DFT results

formula; symmetry; case; theory; remark; result
tetragonal Co7Fe; #123; Au_Co center (site 2 of 4), dopant: Au, 14.3%; GGA-PBEsol; -; "lattice constant a 3.582 angstrom; lattice parameter c 7.060 angstrom; average distance from the dopant site to its 12 nearest neighbors 2.565 angstrom; relative change in mean atomic volume 7.828 %"
monoclinic ordered AlP0.875As0.125; #8; Sn_Al center (site 5 of 8), dopant: Sn, 12.5%; GGA-PBEsol; -; "lattice constant a 13.52 angstrom; cell parameter along the b axis 3.883 angstrom; lattice parameter c 13.42 angstrom; average distance from the dopant site to its 4 nearest neighbors 2.583 angstrom; relative change in mean atomic volume 1.776 %"
tetragonal strontium titanium oxide; #140; (100) face, film 5.5 angstroms in thickness; GGA-PBE; doubtful: it includes the strain energy of another functional's geometry; specific surface energy 0.85 J m⁻²
1T-NiTe2; P-3m1; (11-20) surface, 3.9 Å film; r²SCAN; doubtful: it includes the strain energy of another functional's geometry; specific surface energy 0.42 J m⁻²